DFT results

With HSE06, we obtain for F6 Li1 Ti1 Tl1 [P312] a computed VBM–CBM gap of 4.90 eV.
Calculations on As3 Ga1 O9 [Cc] with r2SCAN yield an electron effective mass me* along the b direction of 0.47 m0, a me* (12° from [100]) of 0.49 m0 and an effective mass of electrons at an angle of 12° to the normal of the ab plane of 0.52 m0.